First-principles data

- B2 RuAl (Pm-3m), Bi substituting for Ru, 1 in 16: PET-OMat-S (machine-learned potential) substitution energy E_sub 2.81 eV